Simulation summary

## MoO(OH)I₂ on Mo(111)
rev-vdW-DF2 results
remark: this method missed its lab check
formation energy w.r.t. Mo(s) + HI(g) + H₂O(g) + H₂(g): -7.78 eV

## oxygen interstitial (O_i) in low-density amorphous InGaZnO₄, density 5.24 g/cc, site with a peroxide configuration at q = 0, one O bonded to two In (2.14, 2.15 Å), the other to Zn (2.04 Å) and In (2.28 Å), EF at the CBM, referenced to ½O₂
r²SCAN results
remark: a learned potential made the glass; not checked against measurements, and a related check on crystals missed; one site in one model
formation energy in charge state 0: 0.75 eV